Computed values

formula & symmetry & system & theory & remark & result \\
\hline
Si$_{3}$H$_{8}$* → SiH$_{3}$SiHSiH$_{3}$* + H* on the Si-terminated tetragonal WSi$_{2}$(112) surface & - & - & rev-vdW-DF2 & not checked against measurements & reaction energy with each species adsorbed separately -1.32 eV \\
substitutional In on the Ni site 0.7 Å below the Ni-terminated δ-Ni$_{2}$Si(100) surface & - & cell edges b₀ < a₀ < c₀, In sits off the site in the optimized structure & BEEF-vdW on rescaled rev-vdW-DF2 geometries & the same calculation in rev-vdW-DF2 missed its lab check on pure metals; the clean slab may be magnetic & E$_{f}$(In_Ni) vs. InH$_{3}$(g) − 3/2 H$_{2}$(g) and FM solid Ni -1.98 eV \\
amorphous Al$_{2}$O$_{3}$ with 7.2 OH/nm² & - & reaction InMe3 → InMe2* + Me* (InMe3 = trimethylindium), 1.11 nm² supercell, gas pressure 10 Pa & transition-state theory on ωB97M-V//r2SCAN+rVV10 & r2SCAN+rVV10 missed its lab check on sticking probabilities; includes a surface proton's move; one patch of a glass that a learned potential made; the product can fall back, so it assumes a further step that takes 1 s; the slab has a lower form; with estimated vibrations & base-10 logarithm of the per-site net rate in s⁻¹ at 150 °C, assuming no competing reactions 0.5; base-10 logarithm of the per-site net rate in s⁻¹ at 250 °C, assuming no competing reactions -1.8; base-10 logarithm of the per-site net rate in s⁻¹ at 350 °C, assuming no competing reactions -4.0; base-10 logarithm of the per-site net rate in s⁻¹ at 450 °C, assuming no competing reactions -5.5 \\
hafnium nitride & Fm$\bar{3}$m, No. 225 & $\mathrm{Na_{i}}$ defect & DFT-r2SCAN & - & partial charge on sodium from Bader analysis 0.73 e; magnetic moment on the Na atom 0.0 μB; defect relaxation volume 16.6 Å3; nearest Na–N separation 2.05 angstrom; nearest Na–Hf separation 2.31 angstrom \\